Compound, Space group, Theory, Result
C4H6CaN6O8P2, P21/c, r²SCAN+rVV10, mean onsite force constant of the calcium atoms 158 N/m; mean onsite force constant of the carbon atoms 919 N/m; mean onsite force constant of the phosphorus atoms 1005 N/m; mean onsite force constant of the oxygen atoms 415 N/m; mean onsite force constant of the nitrogen atoms 754 N/m; mean onsite force constant of the hydrogen atoms 244 N/m
Co7Ir, Fm-3m, r2SCAN meta-GGA, mean onsite force constant of the cobalt atoms 148 N/m; mean onsite force constant of the iridium atoms 257 N/m
SrAl2O(BO3)2, R-3c, r2SCAN meta-GGA, mean onsite force constant of the strontium atoms 110 N/m; mean onsite force constant of the aluminum atoms 477 N/m; mean onsite force constant of the boron atoms 650 N/m; mean onsite force constant of the oxygen atoms 367 N/m
fischesserite Ag3AuSe2, -, r2SCAN meta-GGA, mean onsite force constant of the silver atoms 38 N/m; mean onsite force constant of the gold atoms 99 N/m; mean onsite force constant of the selenium atoms 93 N/m